Calculated properties

compound & symmetry & system & theory & remark & result \\
\hline
ferroelectric orthorhombic HfO$_{2}$ & - & interstitial Co atom & DD-RSH-CAM & a lower state may be missing; this method missed its lab check on levels & ZPL for capture of a valence-band hole (initial charge state +1) 4.41 eV; Franck–Condon shift for hole capture at charge +1 1.22 eV; average vibrational quantum for hole capture by a center of charge +1 62 meV; HR factor S, lower limit (h⁺ capture, charge state +1) 19.7; classical barrier for nonradiative hole capture in charge state +1 2.09 eV; photoluminescence peak energy for radiative recombination of a valence-band hole with the defect in charge state +1 3.19 eV \\
rutile TiO$_{2}$ & P4$_{2}$/mnm & vanadium atom occupying a Ti lattice site & HSE06 hybrid DFT & a charge may not be stable; this method missed its lab check on levels & zero-phonon line (ZPL) for electron capture at q = +1 1.74 eV; lattice relaxation energy for electron capture by the +1 charge state 1.37 eV; ⟨ħω⟩ (e⁻ capture, initial q = +1) 79 meV; lower bound on the Huang–Rhys factor S for electron capture in charge state +1 17.4; classical NMP barrier (e⁻ capture, initial charge state +1) 0.03 eV \\
zinc blende BN & - & C atom occupying a B lattice site & r2SCAN with HSE06 band edges & a charge may not be stable; this method missed its lab check on levels & ZPL for capture of a valence-band hole (initial charge state 0) 5.22 eV; Franck–Condon shift for hole capture at charge 0 1.93 eV; average vibrational quantum for hole capture by a center of charge 0 80 meV; HR factor S, lower limit (h⁺ capture, charge state 0) 24.2; classical barrier for nonradiative hole capture in charge state 0 1.41 eV; full width at half maximum of the emission band at room temperature for hole capture at charge 0 0.97 eV \\
MgAl$_{2}$O$_{4}$ spinel & - & As atom occupying an O lattice site & DD-RSH-CAM & this method missed its lab check on levels & ZPL for capture of a valence-band hole (initial charge state -1) 5.61 eV; Franck–Condon shift for hole capture at charge -1 1.21 eV; average vibrational quantum for hole capture by a center of charge -1 78 meV; HR factor S, lower limit (h⁺ capture, charge state -1) 15.5; classical barrier for nonradiative hole capture in charge state -1 3.98 eV; photoluminescence peak energy for radiative recombination of a valence-band hole with the defect in charge state -1 4.39 eV \\
B-Ta$_{2}$O$_{5}$ & C2/c & Ge atom occupying a Ta lattice site & r2SCAN with HSE06 band edges & a charge may not be stable; this method missed its lab check on levels & zero-phonon line (ZPL) for electron capture at q = 0 3.70 eV; lattice relaxation energy for electron capture by the 0 charge state 0.74 eV; ⟨ħω⟩ (e⁻ capture, initial q = 0) 65 meV; lower bound on the Huang–Rhys factor S for electron capture in charge state 0 11.4; classical NMP barrier (e⁻ capture, initial charge state 0) 2.95 eV; spectral width of the emission at room temperature (e⁻ capture, initial q = 0) 0.56 eV \\
tetragonal rutile SnO$_{2}$ & - & interstitial Ag atom & r2SCAN with HSE06 band edges & a lower state may be missing & ZPL for capture of a valence-band hole (initial charge state +1) 1.43 eV; Franck–Condon shift for hole capture at charge +1 1.02 eV; average vibrational quantum for hole capture by a center of charge +1 33 meV; classical barrier for nonradiative hole capture in charge state +1 0.04 eV \\
Al$_{7}$BN$_{8}$ & Cm & Mo atom occupying an Al lattice site, chemically ordered alloy, 4b site, 4 N neighbors, mean bond length 1.90 Å & DD-RSH-CAM & - & zero-phonon line (ZPL) for electron capture at q = +2 3.29 eV; lattice relaxation energy for electron capture by the +2 charge state 0.71 eV; ⟨ħω⟩ (e⁻ capture, initial q = +2) 104 meV; classical NMP barrier (e⁻ capture, initial charge state +2) 2.33 eV; emission peak energy for radiative electron capture in charge state +2 2.58 eV; spectral width of the emission at room temperature (e⁻ capture, initial q = +2) 0.65 eV \\
YAG (Y$_{3}$Al$_{5}$O$_{12}$) & Ia$\bar{3}$d & B atom occupying an O lattice site & DD-RSH-CAM & - & ZPL for capture of a valence-band hole (initial charge state +2) 5.36 eV; Franck–Condon shift for hole capture at charge +2 1.87 eV; photoluminescence peak energy for radiative recombination of a valence-band hole with the defect in charge state +2 3.49 eV; full width at half maximum of the emission band at room temperature for hole capture at charge +2 0.98 eV \\